Calculated properties

SiIn (space group No. 38) | HSE06 hybrid DFT (remark: doubtful: it relaxed to a cell whose proportions differ from the given one's by over 8%) | calculated band gap: 0.00 eV
GeSi2 (space group No. 164), pressurized to 1 GPa | HSE06 hybrid DFT | calculated band gap: 1.10 eV
AgGaCl3Br (space group No. 1) | r2SCAN meta-GGA | calculated band gap: 3.62 eV
AlN (space group R3m), -1.6% uniaxial strain along [0001] | DFT (PBEsol) | calculated band gap: 3.62 eV [experiment: unstrained AlN (phase not stated): band gap 6.2 eV (extrapolated to 0 K, Varshni fit)]
zinc blende ZnS, uniaxially strained by +1% along [001] | r2SCAN meta-GGA | calculated band gap: 2.67 eV [experiment: unstrained ZnS (β, F-43m): band gap 3.6 eV (0 K)]
Y3CuPbS7 (space group P63) | DFT-LDA | calculated band gap: 0.67 eV
Pd7Cd (space group No. 225), uniaxially strained by -2.4% along [110] | HISS | calculated band gap: 0.00 eV
C2F4 (space group P21/c), at 3 GPa | vdW-DF3-opt1 | calculated band gap: 5.00 eV